Calculated properties

| Compound | Method | Bulk modulus B [GPa] |
|---|---|---|
| jeppeite (potassium hexatitanate) | r²SCAN | 128 |